Computed values

| Crystal | Symmetry | Case | Functional | Result | measured |
|---|---|---|---|---|---|
| L12 TiRh3 | - | [111] axis strained uniaxially by +3% | r2SCAN meta-GGA | length of lattice vector a 3.845 Å; crystallographic density Dx 10.43 g/cm^3; average nearest-neighbor distance 2.686 Å; minimum first-shell distance around Ti 2.686 Å; longest Ti–X distance (X = first-shell neighbor) 2.751 Å; mean transverse strain ε_trans -0.564 % | unstrained TiRh3 (Pm-3m): a = 3.815 Å (77.5 to 80 at% Rh, annealed 600 to 1630 C), density 10.51 g/cm³ |
| orthorhombic NbRh2Zn | Fmmm | - | r2SCAN meta-GGA | length of lattice vector a 5.769 Å; lattice parameter b 5.771 Å; lattice parameter c 6.996 Å; crystallographic density Dx 10.38 g/cm^3; average nearest-neighbor distance 2.687 Å; average distance d_avg from Zn to the 12 nearest atoms 2.753 Å | - |
| tetragonal silver indium telluride | I-42m | +0.5% biaxial strain parallel to (110) | r2SCAN meta-GGA | length of lattice vector a 6.375 Å; lattice parameter c 13.94 Å; crystallographic density Dx 5.603 g/cm^3; average nearest-neighbor distance 2.686 Å; minimum first-shell distance around In 2.859 Å; longest In–X distance (X = first-shell neighbor) 2.863 Å | unstrained AgInTe2 (chalcopyrite, I-42d): density 6.12 g/cm³ (X-ray) |
| SrSn2Te3 | P-3m1 | - | r2SCAN meta-GGA | length of lattice vector a 4.594 Å; lattice parameter c 11.33 Å; crystallographic density Dx 5.678 g/cm^3; average nearest-neighbor distance 3.236 Å | - |
| monoclinic Pb2TeBr2 | C2/m | - | r2SCAN+rVV10 | length of lattice vector a 7.796 Å; lattice parameter b 4.502 Å; lattice parameter c 10.25 Å; crystallographic density Dx 6.696 g/cm^3; average nearest-neighbor distance 3.087 Å; average distance d_avg from Br to the 3 nearest atoms 3.050 Å | - |
| rhombohedral Na2MgHgF6 | R3 | [1-100] axis strained uniaxially by -0.5% | r2SCAN meta-GGA | length of lattice vector a 5.600 Å; lattice parameter c 14.56 Å; crystallographic density Dx 4.832 g/cm^3; average nearest-neighbor distance 2.071 Å; minimum first-shell distance around Na 2.216 Å; longest Na–X distance (X = first-shell neighbor) 2.377 Å | - |
| tetragonal Rb2CdF2Cl2 | I4/mmm | - | r2SCAN meta-GGA | length of lattice vector a 4.585 Å; lattice parameter c 15.81 Å; crystallographic density Dx 3.919 g/cm^3; average nearest-neighbor distance 2.581 Å; minimum first-shell distance around Cd 2.293 Å; longest Cd–X distance (X = first-shell neighbor) 2.558 Å | - |
| orthorhombic MgHg3S3Te | Pmn21 | - | HSE06 hybrid DFT | length of lattice vector a 8.489 Å; lattice parameter b 7.400 Å; lattice parameter c 6.952 Å; crystallographic density Dx 6.463 g/cm^3; average nearest-neighbor distance 2.545 Å | - |
| hexagonal Mn3Pb | P63/mmc | - | r2SCAN meta-GGA | length of lattice vector a 5.999 Å; lattice parameter c 4.669 Å; crystallographic density Dx 8.492 g/cm^3; average nearest-neighbor distance 2.861 Å | - |
| InAl2N3 | Imm2 | - | r2SCAN meta-GGA | length of lattice vector a 3.211 Å; lattice parameter b 9.716 Å; lattice parameter c 4.579 Å; crystallographic density Dx 4.901 g/cm^3; average nearest-neighbor distance 1.927 Å; minimum first-shell distance around Al 1.879 Å | - |
| trigonal HgAs2O6 | P-31m | - | DFT (PBEsol) | length of lattice vector a 4.907 Å; lattice parameter c 5.009 Å; crystallographic density Dx 7.097 g/cm^3; average nearest-neighbor distance 1.911 Å | a = 4.84, c = 4.98 Å (PbSb2O6 type) |
| InPS3Se | P1 | +1.5% uniaxial strain along [001] | r2SCAN meta-GGA | length of lattice vector a 5.770 Å; lattice parameter b 5.867 Å; lattice parameter c 6.192 Å; crystallographic density Dx 3.395 g/cm^3; average nearest-neighbor distance 2.153 Å; minimum first-shell distance around S 2.047 Å | - |